TaVCN in P4/mmm, #123 | PET-OMat-S (machine-learned potential) (remark: without LO-TO splitting) | maximum zone-center phonon frequency (no LO-TO splitting) 606 cm-1
InSe (indium monoselenide), ultrathin sheet | PBE (remark: without LO-TO splitting) | maximum zone-center phonon frequency (no LO-TO splitting) 217 cm-1
1H-CaAlSi, (0001) plane strained biaxially by +0.5% | r2SCAN (remark: without LO-TO splitting) | maximum zone-center phonon frequency (no LO-TO splitting) 447 cm-1
CsK3 in Fm-3m, #225 | SevenNet-l3i5 (machine-learned potential) (remark: without LO-TO splitting) | maximum zone-center phonon frequency (no LO-TO splitting) 35 cm-1
MgZnO2 in P3m1, #156 | PBEsol (remark: without LO-TO splitting) | maximum zone-center phonon frequency (no LO-TO splitting) 536 cm-1
LiZnN (lithium zinc nitride) in F-43m, #216, (110) plane strained biaxially by +0.8% | CHGNet 0.3.0 (machine-learned potential) (remark: without LO-TO splitting) | maximum zone-center phonon frequency (no LO-TO splitting) 390 cm-1
Hf4C3Si in P63/mmc | PET-MAD-S 1.6 (machine-learned potential) (remark: without LO-TO splitting) | maximum zone-center phonon frequency (no LO-TO splitting) 650 cm-1
Sr2HfSnO6 in I4/m, #87, -1% [110] uniaxial strain | SevenNet-0+D3(BJ) (machine-learned potential) (remark: without LO-TO splitting) | maximum zone-center phonon frequency (no LO-TO splitting) 775 cm-1
VNbC2 in P-6m2, #187 | r2SCAN (remark: without LO-TO splitting) | maximum zone-center phonon frequency (no LO-TO splitting) 650 cm-1
RhNi2Cu2 in I4/mmm, #139 | PET-OMat-S (machine-learned potential) (remark: without LO-TO splitting) | maximum zone-center phonon frequency (no LO-TO splitting) 269 cm-1
rock-salt CsH in Fm-3m | PBEsol (remark: doubtful; without LO-TO splitting) | maximum zone-center phonon frequency (no LO-TO splitting) 402 cm-1
MgCdSn2O6 in R3, #146 | PBE (remark: without LO-TO splitting) | maximum zone-center phonon frequency (no LO-TO splitting) 589 cm-1